{"compound": "(310) TiTa3N4 surface", "space_group": "Pm-3m", "method": "r²SCAN", "remark": "perhaps lowered by a distortion", "specific surface energy [J/m2]": 1.63}
{"compound": "(100) Sb2Se2S surface", "space_group": "Pnma", "method": "r²SCAN+rVV10", "specific surface energy [J/m2]": 0.21}